First-principles data

ωB97M-V//ωB97X-D3(BJ) predicts that gaseous Cr(C6H6)(CO)3⁺ (cation of: (benzene)tricarbonylchromium) has a ground-state spin multiplicity of 2.
ωB97M-V//ωB97X-D3(BJ) predicts that gaseous WBr2I3 has a ground-state spin multiplicity of 2.
ωB97M-V//ωB97X-D3(BJ) gives gaseous CoHCl2I (remark: spin-contaminated; a species has a lower, rearranged form) a ground-state spin multiplicity of 2.
ωB97M-V//ωB97X-D3(BJ) gives gaseous Co(EtCp)F (name: (ethylcyclopentadienyl)fluorocobalt) a ground-state spin multiplicity of 4.